First-principles data

compound & symmetry & case & method & remark & ΔE$_{sub}$ [eV] \\
\hline
Ba$_{2}$LaTaO$_{6}$ (barium lanthanum tantalum oxide) & R-3 & Lu substituting for Ta ($\mathrm{Lu_{Ta}}$), sublattice concentration 1/4 & optB88-vdW & doubtful: it includes the strain energy of another functional's geometry & 4.0 \\
SiGe & R3 & Al substituting for Ge ($\mathrm{Al_{Ge}}$) (next to 2 Ge and 2 Si), sublattice concentration 1/16 & HSE06 & doubtful: it includes the strain energy of another functional's geometry & 0.2 \\
UH2O4 & Cmce & N substituting for O (2-fold site), 1 in 24 & r2SCAN & - & 5.5 \\
fluorite-type In$_{2}$Au & - & Y substituting for Au ($\mathrm{Y_{Au}}$), sublattice concentration 1/8 & MS0 & - & 1.7 \\
Zr-Mo-Cu compound Zr$_{2}$MoCu & Fm-3m & W substituting for Mo ($\mathrm{W_{Mo}}$), sublattice concentration 1/8 & HSE06 & - & 0.5 \\
kyanite (Al$_{2}$SiO$_{5}$) & P-1 & Ru substituting for Si ($\mathrm{Ru_{Si}}$) (site 1 of 2), sublattice concentration 1/4 & PBEsol & - & 8.6 \\
half-Heusler PtTiGe & F-43m & Lu substituting for Pt ($\mathrm{Lu_{Pt}}$), sublattice concentration 1/8 & PET-OMat-S+D3(BJ) (machine-learned potential) & - & 1.2 \\
H$_{2}$Cd$_{2}$SO$_{6}$ & C2/c & Ga substituting for Cd ($\mathrm{Ga_{Cd}}$), sublattice concentration 1/8 & PET-OMat-S (machine-learned potential) & - & -0.3 \\
cubic trizinc dinitride & - & Al substituting for Zn ($\mathrm{Al_{Zn}}$), sublattice concentration 1/24 & HSE06 & doubtful: it includes the strain energy of another functional's geometry & -1.5 \\
FeCoAs & P-62m & Ru substituting for Fe, 1 in 9 & PET-OMat-S (machine-learned potential) & - & 0.0 \\
Mg$_{4}$Ta$_{3}$TiN$_{8}$ (magnesium tantalum titanium nitride) & R-3m & C substituting for N ($\mathrm{C_{N}}$) (next to 3 Mg, 2 Ta and 1 Ti), sublattice concentration 1/16 & PBEsol & - & 2.3 \\
YSi$_{3}$ (yttrium silicide) & I4/mmm & Ru substituting for Y ($\mathrm{Ru_{Y}}$) (17-fold site), sublattice concentration 1/8 & HSE06 & doubtful & 2.3 \\